crystal  space group  functional  incompressibility [GPa]
MgAg2Sn  P4/mmm  HISS  71